First-principles data

Crystal & Space group & Method & Heat of formation [eV per atom] \\
\hline
Hf2PdSb3 & P-4m2 & PET-OMat-S (machine-learned potential) & -0.47 \\